Computed values

MACE-MPA-0 (machine-learned potential) run on As2 Ga1 In2 Sb1 in P3̄m1, trigonal, -1.6% biaxial strain in the (0001) plane finished: lowest optical phonon frequency at Γ (imaginary shown as negative) = 52.37 cm⁻¹
PET-MAD-S 1.6 (machine-learned potential) run on Al1 Ga1 In2 N4 in P2₁, monoclinic finished: lowest optical phonon frequency at Γ (imaginary shown as negative) = 104.1 cm⁻¹
GFN1-xTB (tight binding) run on VN (vanadium mononitride) in P6₃/mmc, hexagonal, +1% biaxial strain in the (0001) plane finished: lowest optical phonon frequency at Γ (imaginary shown as negative) = 185.7 cm⁻¹
LDA run on MoNi2Al in Fm-3m finished: lowest optical phonon frequency at Γ (imaginary shown as negative) = 143.6 cm⁻¹
PET-OMat-S (machine-learned potential) run on Cu3 Ir3 V2 in P4̄m2, tetragonal finished: lowest optical phonon frequency at Γ (imaginary shown as negative) = 72.46 cm⁻¹
PBE run on Hf1 O8 Sn3 in Cmmm, orthorhombic, on the lattice of Sn3GeO8 finished: lowest optical phonon frequency at Γ (imaginary shown as negative) = 48.10 cm⁻¹
LDA run on NaTl-type LiZn in Fd-3m finished: lowest optical phonon frequency at Γ (imaginary shown as negative) = 181.3 cm⁻¹
PBE run on hcp thallium metal, -1% biaxial strain in the (0001) plane (remark: doubtful: the k-mesh, or the interpolation on it, may be too coarse) finished: lowest optical phonon frequency at Γ (imaginary shown as negative) = 29.90 cm⁻¹